K2RbCsI4 (#10); WC; theoretical band gap 4.05 eV
TaYB4 (#191), using the YVB4 cell parameters; GGA-PBEsol; density of states within about 0.2 eV of the Fermi level 0.137 states/eV per atom; Drude plasma energy (mean over directions) 4.693 eV; Drude plasma energy (in the basal plane) 5.126 eV; Drude plasma energy (along c) 3.675 eV; resistivity times mean free path, ρλ (mean over directions) 17.94 10⁻¹⁶ Ω m²; resistivity times mean free path, ρλ (in the basal plane) 15.07 10⁻¹⁶ Ω m²
Al2BaC2 (#164), using the SrAl2C2 cell parameters; r2SCAN+SOC; density of states within about 0.2 eV of the Fermi level 0.121 states/eV per atom
Na2BrCl (Cmmm); HSE; theoretical band gap 5.56 eV
2H-SiC (#186), [11-20], [1-100] shear strain component = +3.6%; r²SCAN; lowest optical phonon at the zone centre (negative if imaginary) 268.7 cm⁻¹
Cr7Al2 (P-3m1); DFT-LDA (remark: doubtful: it includes the strain energy of another functional's geometry); formation energy -0.02 eV per atom
Ca2BaBr6 (#162); HSE (remark: without LO-TO splitting); highest zone-center phonon 204 cm⁻¹
Au2PdZn (P4/mmm); r²SCAN (remark: doubtful); mean Fermi velocity 9.007 10⁵ m/s